Calculated properties

CB₄Cl₆O (R3m), sheared by +1.5% between the [112̄0] and [0001] axes
functional: PBEsol+D3(BJ)
calculated VBM–CBM gap: 4.02 eV

PtAg₃ (Pm3̄m), external pressure of 12 GPa
functional: r2SCAN
volume per atom: 15.5 Å³ per atom

MoZn₁₂ (Im3̄)
functional: PBEsol
volume per atom: 14.9 Å³ per atom

CdZn₆S₇ (R3m)
functional: Stillinger-Weber (force field)
remark: without LO-TO splitting
highest optical phonon frequency at Γ: 466 cm⁻¹

TiRu₈ (I4/mmm)
functional: PET-MAD-S 1.6 (machine-learned potential)
volume per atom: 13.8 Å³ per atom

SrMoO₃ (Imma)
functional: r2SCAN
unit-cell parameter a: 5.615 angstrom
unit-cell parameter b: 7.940 angstrom
lattice constant c: 5.617 angstrom
density: 6.141 g/cm^3
average distance from each atom to its closest neighbor: 2.139 angstrom
shortest center-to-vertex distance in the O coordination polyhedron: 1.986 angstrom
lab value: SrMoO3 (perovskite, Pm-3m): density 6.12 g/cm³ (from unit-cell volume)

Pb₅S₆ (C2/m), at the lattice parameters of Sn₅S₆
functional: PBEsol
average distance from each atom to its closest neighbor: 2.784 angstrom
Pb-site bond length averaged over the 6 nearest neighbours: 2.807 angstrom

Ca₂ZrSnO₆ (Pmm2)
functional: HSE06
remark: doubtful
hole conductivity effective mass (directional harmonic mean): 1.528 mₑ

ordered Sn₁.₅Si₁.₅N₄ (C2)
functional: PBEsol
hole conductivity effective mass (directional harmonic mean): 1.433 mₑ

Ti₅Al₂C₂N (R3̄m)
functional: LDA
remark: doubtful: it includes the strain energy of another functional's geometry
formation energy: -1.07 eV atom⁻¹

Sr₂Fe₂Ti₄O₁₃ (C2/m)
functional: PBE+U
volume per atom: 12.8 Å³ per atom

Hf2PdNi3Al2 (P3m1)
functional: r2SCAN
formation energy: -0.70 eV atom⁻¹

Sc₂V₃Rh (R3̄m)
functional: HSE06
N(E) within ~0.2 eV of E_F: 1.018 states/eV per atom
single-crystal elastic constant C11: 161.3 GPa
single-crystal elastic constant C12: 143.9 GPa
single-crystal elastic constant C13: 122.4 GPa
single-crystal elastic constant C33: 227.4 GPa
single-crystal elastic constant C44: 38.61 GPa

CuTaVO₆ (P1̄), P1̄ site ordering, fraction of unlike pairs = 33%
functional: HSE06
remark: not the ground state
calculated VBM–CBM gap: 3.11 eV

ScTaMn₄ (P4/mmm)
functional: PBEsol
magnetic moment per atom: 0.34 μ_B/atom

MgSnPSb (I2₁2₁2₁)
functional: PBEsol
hole conductivity effective mass (directional harmonic mean): 0.144 mₑ